Q: What does DFT-r2SCAN give for monoclinic Br5 Cs2 Sr1 Tl1 (C2)?
A: The net magnetization is 0.00 Bohr magnetons per atom.

Q: What does DFT-r2SCAN give for PbSb2O6-type strontium metaantimonate (P$\bar{3}$1m)?
A: The net magnetization is 0.00 Bohr magnetons per atom.

Q: What does DFT-PBE give for SrYMnH6 (P4/nmm)?
A: The net magnetization is 0.00 Bohr magnetons per atom.

Q: What does r2SCAN+U give for orthorhombic CrO (chromium monoxide) (Cmcm)?
A: The net magnetization is 0.00 Bohr magnetons per atom.

Q: What does DFT-r2SCAN give for CsLiWO4 (Cm)?
A: The net magnetization is 0.00 Bohr magnetons per atom.

Task: estimate the DFT-r2SCAN result for hexagonal Mn1 N3 Na6 (P6$_{3}$/mcm).
Answer: net magnetization 0.00 Bohr magnetons per atom

Task: estimate the DFT-r2SCAN result for hexagonal As3 Au2 La3 Pt1 (P$\bar{6}$m2).
Answer: net magnetization 0.00 Bohr magnetons per atom

Task: estimate the r2SCAN+rVV10 result for Ca2Pm3S4 (P-3m1) (remark: 4f moments left out).
Answer: net magnetization 0.00 Bohr magnetons per atom

Q: What does r2SCAN+rVV10 give for rhombohedral Cl1 P1 Sr2 (R$\bar{3}$m)?
A: The net magnetization is 0.00 Bohr magnetons per atom.

Task: estimate the DFT-r2SCAN result for rhombohedral Cr1 F6 Mg1 (R$\bar{3}$).
Answer: net magnetization 0.25 Bohr magnetons per atom

Task: estimate the r2SCAN+rVV10 result for tetragonal Mn1 O6 Os1 Sr2 (P4/mnc).
Answer: net magnetization 0.00 Bohr magnetons per atom

Task: estimate the r2SCAN+rVV10 result for KInBr2 (P21/m).
Answer: net magnetization 0.00 Bohr magnetons per atom